Calculated properties

Crystal & Space group & Theory & Remark & Maximum zone-center phonon frequency (no LO-TO splitting) [cm⁻¹] \\
\hline
V$_{6}$Fe$_{4}$Mn$_{3}$O$_{24}$ & P$\bar{1}$, no. 2 & r2SCAN+U+rVV10 & without LO-TO splitting & 966 \\